Calculated properties

r²SCAN+D3(BJ) gives Ti₃C₂O [C2/m] a near-Fermi-level density of states (DOS, window half-width ≈ 0.4 eV) of 0.324 states/eV per atom. BEEF-vdW gives a (100)-oriented surface of CdHgSSe [Pmn2₁] (4.2 Å slab) (remark: doubtful: it includes the strain energy of another functional's geometry) a surface energy per unit area of 0.2 J/m^2. SevenNet-0 (machine-learned potential) predicts that Ga₂AlBAs₄ [R3m] has a bulk modulus of 66 GPa. PBEsol predicts that the point defect Co_Ni (next to 12 Ni) in Fe₃Ni₁₃ [P-6m2] (substitution level 1/39) has a unit-cell parameter a of 4.927 Å, a length of lattice vector c of 8.030 Å, an average distance from the dopant site to its 12 nearest neighbors of 2.455 Å and an atomic volume change ΔΩ/Ω_0 of 0.045 %. PBEsol gives the point defect P_In⁰ (4-fold site) in In₂Al₂N₃P [P3m1] (cell size N_atoms = 32) a near-Fermi-level density of states (DOS, window half-width ≈ 0.4 eV) of 0.113 states/eV per atom. SOGGA gives the (110) surface of Nb4Mo3Cr [P4/mmm] (9.0 Å film) a WF of 4.5 eV. r2SCAN predicts that the point defect V_O⁰ (3-fold site) in Li₂NiCuO₄ [P2/m] (cell size N_atoms = 32) has an average nearest-neighbor outward relaxation at the defect site of -0.043 Å and a largest displacement of a host atom of 0.231 Å. WC gives a (001)-oriented surface of LiLuS₂ [I4₁/amd] (8.1 Å slab) (remark: doubtful: it includes the strain energy of another functional's geometry) a surface energy per unit area of 0.7 J/m^2. PBEsol predicts that the point defect V_In⁰ in a sheet of InNbO₃ (cell size N_atoms = 30) (remark: doubtful: differences from other cells or methods may come from unequal k-meshes, smearings or other settings) has a maximum atom-resolved spin moment of 0.158 μ_B. HSE06 gives a (100)-oriented surface of PtSnTe [Pca2₁] (9.7 Å slab) (remark: doubtful: it includes the strain energy of another functional's geometry) a surface energy per unit area of 0.8 J/m^2. r2SCAN predicts that La₂Y₄Sn₃O₂ [I4/mmm] has a unit-cell parameter a of 4.700 Å, a length of lattice vector c of 25.70 Å, a ρ of 5.977 g/cm³, a mean nearest-neighbour distance of 2.657 Å and a min. internuclear distance of 2.368 Å. HSE06+D3(BJ) gives a sheet of VSe2 [P63/mmc] (1 layer) (remark: doubtful: the cells may be in different spin or electronic states, so their differences needn't come from the stated change) a near-Fermi-level density of states (DOS, window half-width ≈ 0.2 eV) of 0.251 states/eV per atom, a DOS spin polarization near E_F of 82.90 % and a maximum atom-resolved spin moment of 1.302 μ_B. HSE06 gives the point defect Au_Zn in Pt₉CuZn₂ [P4/mmm] (25% Au doping) a near-Fermi-level density of states (DOS, window half-width ≈ 0.4 eV) of 0.626 states/eV per atom. PBEsol gives a (001)-oriented surface of Ba₂Sr₆Ca [C2/m] (11.9 Å slab) a WF of 2.3 eV. MS1 gives B substituting for C in MgZr3C2 [P63/mmc] (1 in 12) a near-Fermi-level density of states (DOS, window half-width ≈ 0.4 eV) of 0.531 states/eV per atom. r2SCAN gives the (10-10) surface of LaVN2 [P3121] (16.0 Å film) a computed band gap E_g of 0.0 eV.